BaAu2O2 (I41/amd, No. 141) by HSE06 → calculated least direct gap 2.62 eV
MgAl2Te4 (I-42m, No. 121) by r2SCAN+rVV10 → volume 31.9 Å³/atom
Ba4Ru3O10 (Cmce) by HSE06 → calculated band gap 1.59 eV
Bi4PdO5(SO4)2 (P-4, No. 81) by r2SCAN → bulk modulus 22 GPa